First-principles data

gaseous Rh(PH2)(chd), chd: 1,3-cyclohexadiene | ωB97X-D3(BJ) | dipole moment: 3.56 D
C on Si's site near the interface of nitrided SiO2 on the polar faces of 4H-SiC, 1.1 Å into the 4H-SiC from interface 2, the C face, (000-1), of 4H-SiC against nitrided SiO2, at a site bonded to 2 C + 2 N | HISS (remark: one site in one model; shallow levels aren't counted; includes a wider rearrangement of the stack; its rebonding leaves an atom further out short of a bond) | stable charge with the Fermi level at the VBM of 4H-SiC: 2 e | stable charge with the Fermi level at the CBM of 4H-SiC: -2 e
the aqueous cleavage of the Ge-O bond of Ge(GeH3)3-OH (a cluster model of germanium) by HCl, 3 further explicit waters, etchant at 1 mol/L, its parts already together, direct path with no adduct | LC-ωPBE-D3(BJ)/SMD//B3LYP-D4 (remark: this method missed its lab check; a deeper minimum may come first, from which it would be higher) | Gibbs energy barrier at 25 °C (largest rise from the reactants or any minimum reached first): 24.2 kJ/mol | log10 of the Eyring rate per bond in s⁻¹ (25 °C, 1 mol/L of preassociated etchant): 8.6
gaseous AlMe2(nBu), name: butyldimethylaluminium | G0W0@ωB97X-D3(BJ)//ωB97X-D3(BJ) (remark: not checked against measurements) | binding energy of occupied level 8 (counted from the highest, with levels of like energy grouped): 13.9 eV | binding energy of occupied level 9 (counted from the highest, with levels of like energy grouped): 14.6 eV | binding energy of occupied level 10 (counted from the highest, with levels of like energy grouped): 15.9 eV | binding energy of occupied level 11 (counted from the highest, with levels of like energy grouped): 18.8 eV | binding energy of occupied level 12 (counted from the highest, with levels of like energy grouped): 20.9 eV | binding energy of occupied level 13 (counted from the highest, with levels of like energy grouped): 21.6 eV
atomic H adsorbed on Si-terminated CoSi2(111) precovered with 3.4 (EtCp) per nm², in-plane cell area 1.49 nm² | optB88-vdW//rev-vdW-DF2 (remark: the same calculation in rev-vdW-DF2 missed its lab check on clean surfaces; the layer has a lower arrangement that the search missed) | formation energy (against H2(g)): -0.46 eV
gas-phase reaction W(CH3)6 + HI → W(CH3)5I + CH4 | r2SCAN-D4//ωB97X-D3(BJ) (remark: the same calculation in ωB97M-V missed its lab check on activation energies) | activation enthalpy at 298 K (from separated reactants, singlet path): 32.5 kJ/mol
alpha-quartz SiO2 (P3221), Mg on Si's site next to interstitial Li, in its lowest form at each charge | DD-r2SCAN (remark: the spin is unsure; the supercell may bias an open shell's anisotropy; not checked against measurements) | lowest principal value of the elastic dipole (positive if it expands the crystal) (charge +1, Fermi level at the valence band top): 0.8 eV | middle principal value of the elastic dipole (positive if it expands the crystal) (charge +1, Fermi level at the valence band top): 3.5 eV | highest principal value of the elastic dipole (positive if it expands the crystal) (charge +1, Fermi level at the valence band top): 8.7 eV
AlSb:C (F-43m, [C] = 1.1×10²¹ cm⁻³, 6.25% of the Sb sublattice), periodic doping, neutral charge state, lattice vectors held at pristine r2SCAN+rVV10 values, SOC off | HSE06 on r2SCAN geometries (remark: not checked against measurements) | number of free holes per dopant: 1 | calculated band gap of the undoped host: 1.738 eV
reaction [Ce(H2O)8]³⁺ + CH4N2O ⇌ [Ce(CH4N2O)(H2O)7]³⁺ + H2O in aqueous solution, ligand, in any protonation state: urea | r2SCAN-D4/SMD//B3LYP-D4 with no outer waters (remark: the same calculation in ωB97M-V/SMD missed its lab check; the method's mean absolute error on like measurements is 10.1 log units; Ce's f orbital was held fixed, which can move it by several kJ/mol) | log10 of the binding constant at 25 °C: 0.9
monoclinic HfO2 (P21/c), N on O's site next to Y on Hf's site, charge -1, spin 1/2, on the O site with 4 Hf at a mean 2.20 Å, about C1 symmetry, nucleus: O with 3 Hf at 2.04 to 2.15 Å, 2.79 Å from the atom with the most spin | r2SCAN on HSE06 geometries (remark: this charge is never the stable one) | quadrupole coupling eQVzz/h of ¹⁷O: -0.54 MHz | net spin on the atom (in its Voronoi cell): 0.038 electrons
one Ca atom on free-standing 1L 1H-MoS2 with a 21.8°-misoriented 5-7 tilt boundary with Mo-Mo bonds, saddle-point geometry for through-sheet diffusion | r2SCAN+rVV10 (remark: the saddle is unconfirmed) | distance from the sheet's mid-plane: 0.00 Å | Bader charge of Ca: 1.10 e | Hirshfeld moment of Ca: 0.07 μB | net spin moment: 0.0 μB | shortest Ca-Mo distance: 2.51 Å | shortest Ca-S distance: 2.60 Å
free-standing wurtzite (P6_3mc) AlN(10-10) slab with 6 cation layers, 3×2 lateral cell (92 Å²), no adsorbates, 1 substitutional Sc at Al sites, dopants in the subsurface cation layer | r2SCAN on r2SCAN+rVV10 geometries (remark: the same calculation in r2SCAN+rVV10 missed its lab check) | segregation energy from the film's middle (negative if favorable): -0.143 eV per Sc